DFT results

With r2SCAN molecular dynamics, we obtain for one impact of a neutral 15 eV He atom on adsorbate-free W(100) (incident along the normal, on a line that passes 1.19 Å from W at the top and 1.11 Å from W 1.5 Å below the top, slab at 0 K) (remark: one trajectory, not a mean) a maximum He penetration depth (measured from the highest target atom, negative above it) of 0.41 Å, a distance of closest approach between the projectile and any W atom of 1.22 Å and a largest recoil energy imparted to any one tungsten atom of the target of 0.60 eV.